Simulation summary

rev-vdW-DF2 predicts that the band of the C-C stretch of CH bonded to two C and Hf (the higher in wavenumber of 2 such; 4 modes per cell) at the reacting site after the step O-H* + HfCp2Me2 → O-Hf(C5H5)2Me* + CH4 on hydroxylated α-cristobalite SiO2(101) (single silanols, 4.9 OH/nm²) (in-plane cell area of 1.6 nm²) (remark: not checked against measurements; the product may have lower forms) has a surface-normal component of the infrared intensity per cell of 0.9 km/mol.